With mBEEF, we obtain for the (010) surface of CaTi2N3 in Immm (4.1 Å film) a density of states within about 0.2 eV of the Fermi energy of 0.493 states/eV per atom.